Computed values

Calculations on an H atom (neighbours Ga at 1.72 Å (which has 3 O), Ga at 1.72 Å (3 O), In at 2.43 Å (4 O); nearest O at 2.64 and 2.73 Å) at an O vacancy holding one H (charge +1; as H on metal; the missing O was bonded to 1 In and 2 Ga; nearest metals Ga at 1.8 Å, Ga at 1.8 Å, In at 2.2 Å, Zn at 3.4 Å and In at 3.4 Å) in amorphous InGaZnO4 of low density (5.53 g/cm³) with HSE06 on r2SCAN geometries (remark: such values missed their lab check, which had only other elements; a learned potential made the glass) yield a quadrupole coupling C_Q of ²H of 0.079 MHz and a field-gradient asymmetry η of 0.33.